In4Ga4P3As5 [P3m1], Sn substituting for P (next to 3 Ga and 1 In), 1 in 9 | HSE06 | substitutional energy: 1.63 eV
LaAlGe [P63/mmc], La-site Sr (site 1 of 2), 1 in 12 | MACE-MPA-0 (machine-learned potential) | substitutional energy: 0.90 eV
Zr3GeO8 [I-42m], Zr-site La (4-fold site), 1 in 6 | LDA (remark: doubtful: it includes the strain energy of another functional's geometry) | substitutional energy: 3.23 eV
In3GaSe4 [P-1], Cd substituting for In (site 3 of 3), 1 in 12 | r2SCAN+D3(BJ) (remark: doubtful: it includes the strain energy of another functional's geometry) | substitutional energy: 0.87 eV
Cd2B2O5 [P-1], B-site Zn (site 1 of 2), 1 in 8 | MACE-MPA-0+D3(BJ) (machine-learned potential) | substitutional energy: 4.70 eV
Ti2CoZn [P4/mmm], Au substituting for Zn, 1 in 8 | PET-OMat-S (machine-learned potential) | substitutional energy: -0.29 eV
Cd4Hg2S3Se3 [Pmm2], Se-site P (site 1 of 3), 1 in 6 | LDA | substitutional energy: 1.97 eV
Cr5Pt3 [Cmmm], Pt-site Al (next to 8 Cr and 4 Pt), 1 in 12 | r2SCAN (remark: doubtful: it includes the strain energy of another functional's geometry) | substitutional energy: 7.13 eV